First-principles data

| Crystal | System | Method | Remark | Transition level above valence band of bixbyite In2O3 (+4/+3) [eV] |
|---|---|---|---|---|
| substitutional C on the O site near the amorphous Al2O3/bixbyite In2O3(001) interface | 2.5 Å into the bixbyite In2O3 from interface 1 | HISS | one site in one model; one charge is only metastable; includes a wider rearrangement of the stack; the same calculation in HSE06 missed its lab check | 4.23 |